First-principles data

Compound  Symmetry  Functional  Remark  Result
VOSe  C2/m  r²SCAN+rVV10  -  volume per atom 15.8 Å³/atom
monoclinic PtAu2CrO6  Pc  r²SCAN+U  the magnetic order is undecided  maximum local moment m_max 2.15 μ_B; volume magnetization μ0M 0.20 T; magnitude of the spin polarization at the Fermi level 74 %; lowest energy among non-FM spin configurations, referenced to FM 0.0 meV per magnetic atom
monoclinic YC  Cc  r²SCAN+rVV10  -  formation energy from the elements -0.45 eV atom⁻¹
orthorhombic Au2RuO5  Cmmm  r²SCAN  -  volume per atom 14.7 Å³/atom
ReC  P-6m2  r²SCAN  -  net magnetic moment μ 0.00 μB/atom
LuVSi  P-62m  r²SCAN  -  bulk elastic modulus 99 GPa
cubic Cs2TlMnCl6  Fm-3m  r²SCAN+rVV10  the magnetic order is undecided  maximum local moment m_max 3.96 μ_B; volume magnetization μ0M 0.00 T; magnitude of the spin polarization at the Fermi level 0.00 %; lowest energy among non-FM spin configurations, referenced to FM -2 meV per magnetic atom
InMo3N5  P63/mmc  r²SCAN  -  D_calc 7.90 g/cc; E_hull (compound itself excluded from the hull) 53 meV/atom; cohesion energy 5.21 eV atom⁻¹; electronic DOS g(EF) 0.19 per eV per atom
monoclinic Ga2Se  P21/c  r²SCAN+rVV10  -  volume per atom 22.9 Å³/atom
rhombohedral CaTiSi2Se6  R3  r²SCAN  -  shear modulus 14 GPa; Young's modulus E 34 GPa
orthorhombic Sr2FeAuS4  Pmm2  r²SCAN  -  net magnetic moment μ 0.00 μB/atom
orthorhombic Fe3Co3Ir2  Amm2  r²SCAN  -  bulk elastic modulus 215 GPa
orthorhombic Ti6Ge  Cmcm  r²SCAN  -  volume per atom 16.6 Å³/atom
BaLa5Ga3  P-1  r²SCAN  the magnetic order is undecided  net magnetic moment μ 0.11 μB/atom
monoclinic Ag2PbCdO4  C2/m  r²SCAN  -  D_calc 7.83 g/cc; E_hull (compound itself excluded from the hull) -6 meV/atom; cohesion energy 3.40 eV atom⁻¹; electronic DOS g(EF) 0.07 per eV per atom
tetragonal Zr2AuIn2  I41/amd  r²SCAN  the magnetic order is undecided  maximum local moment m_max 0.21 μ_B; volume magnetization μ0M 0.03 T; magnitude of the spin polarization at the Fermi level 6 %; lowest energy among non-FM spin configurations, referenced to FM -3 meV per magnetic atom